- amorphous Si59Ge24Al17 oxide: r2SCAN+rVV10 (remark: a learned potential made the glass) gravimetric density 2.688 g/cc, modulus of elasticity in tension 64.742 GPa, average number of nearest neighbors per cation 4.034, mean bond length ⟨d⟩ 1.676 angstrom, formation energy per atom (E_form) -2.665 eV per atom
- Zn-Ga-O glass (cation ratio Zn:Ga = 64:36): r2SCAN+rVV10 (remark: a learned potential made the glass; this method failed its lab check; its conductivities tend to be low) Allen–Feldman thermal conductivity κ_AF at T = 600 K 0.901 W m⁻¹ K⁻¹
- amorphous Hf58Al42 oxynitride with 35% N: r2SCAN+rVV10 (remark: a learned potential made the glass) harmonic phonon specific heat at 100 K 0.124 kJ/(kg K), harmonic phonon specific heat at 150 K 0.190 kJ/(kg K), harmonic phonon specific heat at 200 K 0.246 kJ/(kg K), harmonic phonon specific heat at 250 K 0.290 kJ/(kg K), harmonic phonon specific heat at 300 K 0.324 kJ/(kg K), harmonic phonon specific heat at 400 K 0.370 kJ/(kg K)
- amorphous Al3O3N, electrons trapped by the film itself: HSE06 (remark: this method missed its lab check in oxides; a learned potential made the glass) σ[ε_vert(-1→0) − E_VBM] over sites 0.40 eV, σ[ε_vert(-2→-1) − E_VBM] over sites 0.28 eV